M06-SX run on Ba2HgAsP (space group Cmc21) (remark: doubtful: it includes the strain energy of another functional's geometry) finished: energy of mixing ΔE_mix (reference states: Ba2HgAs2 and Ba2HgP2, both in space group Cmc21) = -4.016 meV per atom